Calculated properties

r2SCAN meta-GGA gives SrPt5Au7 (Imm2, #44) a plasma energy ħω_p of 4.23 eV, a root-mean-square Fermi velocity of 5.38 ×10⁵ m/s, a resistivity–mean free path product (ρλ) of 15.5 ×10⁻¹⁶ Ω m², a lowest plasma frequency ω_p of 3.91 eV, a largest principal plasma frequency of 4.56 eV and a best-axis ρλ of 12.9 ×10⁻¹⁶ Ω m².